Task: estimate the r2SCAN-D4/SMD//B3LYP-D4 result for H3PO4 attack on a Si(OH)3-NHSi(CH3)3 cluster representing SiCN with Si–N bond rupture in aqueous medium (3 additional explicit H₂O, etchant at 1 mol L⁻¹, associative reaction path) (remark: this method missed its lab check; the change with temperature is unreliable; ωB97M-V's Si-N barriers are far below those from measured etch rates).
Answer: log10(k_Eyring/s⁻¹) per bond at 80 °C with 1 mol/L etchant 9.6 and log10(k_Eyring/s⁻¹) per bond at 160 °C with 1 mol/L etchant 8.1

Task: estimate the r2SCAN-D4/SMD//B3LYP-D4 result for the wet-etch reaction in which aqueous OH⁻ breaks the Si-Si bond of silicon modeled as a Si(SiH3)2F-SiH3 cluster (3 additional explicit H₂O, etchant at 1 mol L⁻¹, associative reaction path) (remark: this method missed its lab check; the change with temperature is unreliable; rough, as its top isn't a saddle).
Answer: log10(k_Eyring/s⁻¹) per bond at 80 °C with 1 mol/L etchant 8.7

Task: estimate the r2SCAN-D4/SMD//B3LYP-D4 result for aqueous-phase scission of the gallium–nitrogen bond in Ga(OH)2(H2O)-NHGa(OH)2(H2O) (a molecular model for GaN) by the OH⁻ ion (hydrolysis in 1 M etchant with 3 extra explicit solvent waters) (remark: this method missed its lab check; the change with temperature is unreliable; the metal has fewer neighbors than in many solids, so may react far more easily than its film; the metal may hold too few waters; ωB97M-V's barriers on metals are below measured ones; forms with a further bridge, which can be much lower, were left out).
Answer: log10(k_Eyring/s⁻¹) per bond at 80 °C with 1 mol/L etchant 3.9

Task: estimate the r2SCAN-D4/SMD//B3LYP-D4 result for Si–H bond oxidation in Si(OH)2F-H by aqueous HO2⁻ (stepwise oxidation mechanism, 3 additional explicit waters, etchant concentration 1 mol/L) (remark: this method missed its lab check; the change with temperature is unreliable).
Answer: log10(k_Eyring/s⁻¹) per bond at 80 °C with 1 mol/L etchant 8.0

Task: estimate the LC-ωPBE-D3(BJ)/SMD//B3LYP-D4 result for aqueous-phase scission of the silicon–oxygen bond in Si(OSiH3)(OH)F-OSiH3 (a molecular model for SiO2) by the OH⁻ ion (3 additional explicit H₂O, etchant at 1 mol L⁻¹, associative reaction path) (remark: this method missed its lab check; the change with temperature is unreliable).
Answer: log10(k_Eyring/s⁻¹) per bond at 80 °C with 1 mol/L etchant 3.0

Task: estimate the r2SCAN-D4/SMD//B3LYP-D4 result for the aqueous scission of the molybdenum–oxygen bond in MoO2(OH)-OMoO2OH (a molecular model for MoO3) by HF in the presence of H3O⁺ (microsolvated by 3 additional H2O, c(preassociated etchant) = 1 mol/L, entering ligand first adds to the metal center) (remark: this method missed its lab check; the change with temperature is unreliable; rough, as its top isn't a saddle; B3LYP-D4 and ωB97M-V disagree, so the saddle may be misplaced; the metal has fewer neighbors than in many solids, so may react far more easily than its film; the metal may hold too few waters; ωB97M-V's barriers on metals are below measured ones; forms with a further bridge, which can be much lower, were left out).
Answer: log10 k (Eyring, per bond, k in s⁻¹, 80 °C, 1 M preassociated etchant) 6.9

Q: What does PBE0-D3(BJ)/SMD//B3LYP-D4 give for the breaking of the Si-N bond by HF2⁻(aq) in SiN_x modeled as the cluster Si(NHSiH3)2(NH2)-NHSiH3 (3 additional explicit H₂O, etchant at 1 mol L⁻¹, associative reaction path) (remark: this method missed its lab check; the change with temperature is unreliable; probably overstates the barrier, as another protonated group would leave first; ωB97M-V's Si-N barriers are far below those from measured etch rates)?
A: The log10(k_Eyring/s⁻¹) per bond at 80 °C with 1 mol/L etchant is 2.5.

Task: estimate the PBE0-D3(BJ)/SMD//B3LYP-D4 result for F⁻-assisted hydrolysis of the Si–O bond in Si(OH)3-OSi(OH)3 (SiO2 cluster model) in aqueous solution (3 additional explicit H₂O, etchant at 1 mol L⁻¹, associative reaction path) (remark: this method missed its lab check; the change with temperature is unreliable).
Answer: log10(k_Eyring/s⁻¹) per bond at 80 °C with 1 mol/L etchant 2.1

Task: estimate the LC-ωPBE-D3(BJ)/SMD//B3LYP-D4 result for the rupture of the Si–N linkage of Si(NH2)F2–N(SiH3)2 (a molecular model of silicon nitride) by HF and H3O⁺ acting together in water (3 extra explicit H2O, [preassociated etchant] = 1 M, associative mechanism) (remark: this method missed its lab check; the change with temperature is unreliable; probably overstates the barrier, as another protonated group would leave first; ωB97M-V's Si-N barriers are far below those from measured etch rates).
Answer: log10 k (Eyring, per bond, k in s⁻¹, 80 °C, 1 M preassociated etchant) 7.3

Q: What does r2SCAN-D4/SMD//B3LYP-D4 give for the aqueous cleavage of the Ge-Si bond of GeH3-SiH3 (a cluster model of SiGe) by HF (3 further explicit waters, etchant at 1 mol/L, direct path with no adduct) (remark: this method missed its lab check; the change with temperature is unreliable; ωB97M-V's barriers for Ge and SiGe are far above those from measured etch rates)?
A: The log10(k_Eyring/s⁻¹) per bond at 80 °C with 1 mol/L etchant is -12.9.

Task: estimate the LC-ωPBE-D3(BJ)/SMD//B3LYP-D4 result for the aqueous cleavage of the Al-O bond of Al(OH)2(H2O)-OSi(OH)3 (a cluster model of a silicate of Al) by acid hydrolysis with H3O⁺ (hydrolysis in 1 M etchant with 3 extra explicit solvent waters) (remark: this method missed its lab check; the change with temperature is unreliable; the metal has fewer neighbors than in many solids, so may react far more easily than its film; the metal may hold too few waters; ωB97M-V's barriers on metals are below measured ones; forms with a further bridge, which can be much lower, were left out).
Answer: log10(k_Eyring/s⁻¹) per bond at 80 °C with 1 mol/L etchant 7.4 and log10(k_Eyring/s⁻¹) per bond at 160 °C with 1 mol/L etchant 6.5

Q: What does LC-ωPBE-D3(BJ)/SMD//B3LYP-D4 give for HF attack on a Si(OH)2F-OSi(OH)3 cluster representing SiO2 with Si–O bond rupture in aqueous medium (3 additional explicit H₂O, etchant at 1 mol L⁻¹, associative reaction path) (remark: this method missed its lab check; the change with temperature is unreliable)?
A: The log10(k_Eyring/s⁻¹) per bond at 80 °C with 1 mol/L etchant is 4.5.